Calculated properties

We ran PBE0-D3(BJ)//ωB97X-D3(BJ) on the gas-phase dissociation AsH2(NEt2) → AsH(NEt2) + H (remark: not checked against measurements) and found that its bond cleavage energy at 0 K is 2.69 eV.
When the gas-phase dissociation GeF(OH) → Ge(OH) + F is calculated with B2GP-PLYP-D3(BJ)//ωB97X-D3(BJ) (remark: not checked against measurements), the bond cleavage energy at 0 K is 5.65 eV.